DFT results

At the r²SCAN level, the titanium zinc boride Ti3ZnB4 (Pmmm, no. 47) shows a volume of 10 Å^3/atom.

According to r²SCAN, ordered Sr0.5Ca0.5PtGa (P-3m1, no. 164) has a volume of 22 Å^3/atom.

According to r²SCAN, intermetallic Ti2IrAuAl2 (P-6m2, no. 187) has a volume of 16 Å^3/atom.

At the r2SCAN+rVV10 level, In3SnI5 (P21/c) shows a volume of 37 Å^3/atom.